DFT results

a-HfO2 with an OH site density of 6.7 sites/nm², reaction triazole → C2H2N3* + H* (by N-H scission; triazole = 1,2,4-triazole), 1.19 nm² supercell by r2SCAN+rVV10 (remark: not checked against measurements; one patch of a glass that a learned potential made) => reaction energy (from the separated reactants to the adsorbed products) -1.15 eV
amorphous SiO2 with 4.1 OH per nm², reaction Mo(CO)6 → Mo(CO)5* + CO at a full inhibitor layer of butyltrihydroxysilane (bound by Si(nBu)(OH)3 + H* → SiC4H11O2* + H2O; 2.8 per nm²), 1.45 nm² cell by HSE06-D3(BJ)//r2SCAN+rVV10 (remark: not checked against measurements; one patch of a glass that a learned potential made; the slab has a lower form) => reaction energy (from the separated reactants to the adsorbed products) 1.20 eV, reaction energy (from the separated reactants to the separated products) 1.57 eV
Cl transfer from adsorbed SiClN(C(CH3)(NCH(CH3)2))(CH(CH3)2) to the Co/Si-terminated CoSi(100) surface (forming SiN(C(CH3)(NCH(CH3)2))(CH(CH3)2)* and Cl*) by RPBE//rev-vdW-DF2 (remark: not checked against measurements) => reaction energy (each species adsorbed separately) -0.13 eV
reaction Rh(MeCp)* → Rh(cyclo[C(CH2)CHCHCHCH])* + H* on Rh(111) by RPBE//rev-vdW-DF2 (remark: this method puts whole depositions too far uphill) => reaction energy (each species adsorbed separately) 0.61 eV
bare W(110) surface, reaction Ru(EtCp)2 → Ru(EtCp)* + EtCp* (Ru(EtCp)2 = bis(ethylcyclopentadienyl)ruthenium) at a full inhibitor layer of pyridine (bound by pyridine → C5H4N* + ½ H2; 4.7 per nm²), less one molecule per cell,, 1.48 nm² supercell by r2SCAN+rVV10 (remark: not checked against measurements; a product has no bond to the surface, and might desorb; the inhibitors move aside, over an unknown barrier) => reaction energy (from the separated reactants to the adsorbed products) -0.70 eV
conversion of cyclo[C(CH3)(SiCl2)CHCHCHCH]* to cyclo[C(CH3)(SiCl)CHCHCHCH]* + Cl* over PtSi(011) (Si-terminated, axes chosen so that b < a < c) by rev-vdW-DF2 (remark: not checked against measurements; the surface itself rearranges) => reaction energy (each species adsorbed separately) -0.07 eV
bare Ru(0001) surface, reaction HfI4 → HfI3* + I* at a full inhibitor layer of acetic acid (bound by AcOH → C2H3O2* + ½ H2; 7.6 per nm²), less one molecule per cell,, 1.57 nm² supercell by rev-vdW-DF2//r2SCAN+rVV10 (remark: not checked against measurements) => reaction energy (from the separated reactants to the adsorbed products) -1.80 eV
the reaction CCN* → C2* + N* on Al/Co-terminated CoAl(110) by optB88-vdW//rev-vdW-DF2 (remark: not checked against measurements; the program warned about an electronic state) => reaction energy (each species adsorbed separately) -0.35 eV
the reaction CH3N(CH3)CH2CHN(CH3)CH3* → CH3N(CH3)CHCHN(CH3)CH3* + H* on Ni-terminated δ-Ni2Si(100) (axes b < a < c) by RPBE//rev-vdW-DF2 (remark: not checked against measurements) => reaction energy (each species adsorbed separately) 0.13 eV
surface reaction BI3_ads → BI2_ads + I_ads on single-crystal Cu(111) by optB88-vdW//rev-vdW-DF2 (remark: not checked against measurements) => reaction energy (each species adsorbed separately) -0.43 eV
reaction BI* + H* → HI* + B* on Mo(321) by optB88-vdW//rev-vdW-DF2 (remark: not checked against measurements) => reaction energy (each species adsorbed separately) 0.99 eV
AlFI* → AlF* + I* on the Al-terminated Al3Ti(110) surface by r2SCAN+rVV10//rev-vdW-DF2 (remark: this method puts whole depositions too far uphill) => reaction energy (each species adsorbed separately) 0.34 eV